Compound & Theory & Remark & Result \\
\hline
GaN(000-1) contacted by YIr & DFT (r2SCAN) & - & interface energy E_int 0.89 J m⁻² \\
tetragonal Ba3In2O6(001)/cation-ordered rock-salt Li3NbO4(100) & r2SCAN+rVV10 & - & work of interfacial separation 0.98 J m⁻²; shortest nearest-neighbor distance across the interface 1.87 Å; interfacial dipole shift -1.06 eV \\
rhombohedral NaYS2(0001)/trigonal SrMg2Bi2(0001) & r2SCAN+rVV10 & - & work of interfacial separation 0.46 J m⁻²; shortest nearest-neighbor distance across the interface 2.73 Å; interfacial dipole shift -2.05 eV \\
Fe3Ir/a-ZrO2 gate stack & r2SCAN with HSE06 band edges & a learned potential made the glass; doubtful & Schottky barrier height for holes 3.455 eV \\
Fddd Ag2SO4(011) on R-3m NaTmS2(10-14) & r2SCAN+rVV10 & - & work of interfacial separation 1.01 J m⁻²; shortest nearest-neighbor distance across the interface 2.17 Å; interfacial dipole shift 0.64 eV \\
P4/mmm TiAl(110) on P63/mmc LaSeF(10-10) & r2SCAN+rVV10 & this method failed a lab check: work of separation & work of interfacial separation 0.89 J m⁻² \\
trigonal ZrS2(0001)/rhombohedral Ga3PO7(11-20) & r2SCAN+rVV10 & - & work of interfacial separation 0.88 J m⁻²; shortest nearest-neighbor distance across the interface 1.91 Å; interfacial dipole shift -0.54 eV \\
rhombohedral SbI3(01-12)/rhombohedral MoS2(0001) & r2SCAN+rVV10 & - & work of interfacial separation 0.19 J m⁻²; shortest nearest-neighbor distance across the interface 3.41 Å; interfacial dipole shift -0.02 eV \\